Crystal; Space group; Functional; D(E) averaged from about 0.2 eV below to about 0.2 eV above E_F [states/eV per atom]
Li₇Cu; Cmmm; OFR2; 0.379